Simulation summary

Task: estimate the r2SCAN, with independent particles result for tetragonal ZrTa$_2$N (P4/nmm).
Answer: film extinction coefficient at 365 nm 2.01 and film refractive index at 365 nm 2.28

Task: estimate the r2SCAN, with independent particles result for cubic IrAu$_7$ (Fm$\bar{3}$m).
Answer: film extinction coefficient at 365 nm 2.40 and film refractive index at 365 nm 1.57

Task: estimate the r2SCAN, with independent particles result for TiSe5 (Cmcm).
Answer: film extinction coefficient at 365 nm 1.91 and film refractive index at 365 nm 3.08

Task: estimate the r2SCAN with the gap of HSE06, with independent particles result for hexagonal Tl$_3$AsO$_4$ (P6$_3$).
Answer: film extinction coefficient at 365 nm 0.00 and film refractive index at 365 nm 2.43

Task: estimate the r2SCAN+rVV10, with independent particles result for cubic V (Pm$\bar{3}$n).
Answer: film extinction coefficient at 365 nm 3.15 and film refractive index at 365 nm 3.55

Task: estimate the r2SCAN, with independent particles result for tetragonal HfTa$_2$N (I4/mmm).
Answer: film extinction coefficient at 365 nm 2.29 and film refractive index at 365 nm 2.70

Q: What does r2SCAN+rVV10, with independent particles give for tetragonal Sr$_2$Rh$_7$P$_6$ (P$\bar{4}$2$_1$m)?
A: The film extinction coefficient at 365 nm is 2.33 and the film refractive index at 365 nm is 2.18.

Q: What does r2SCAN with the gap of HSE06, with independent particles give for monoclinic InIr$_2$O$_6$ (P2$_1$/m)?
A: The film extinction coefficient at 365 nm is 1.16 and the film refractive index at 365 nm is 2.13.